r2SCAN+rVV10 with HSE06 band edges run on alpha-SnO in P4/nmm, interstitial Mg, in the growth that favours it most, with chemical potentials relative to the elements of -3.13 eV for Mg (remark: an unsure finite-size correction; a lower state may be missing; not checked against measurements) finished: E_f(q = +2, EF = E_VBM) = 3.71 eV, E_f(q = +1, EF = E_VBM) = 3.85 eV, formation energy (EF = Eg/2) = 3.99 eV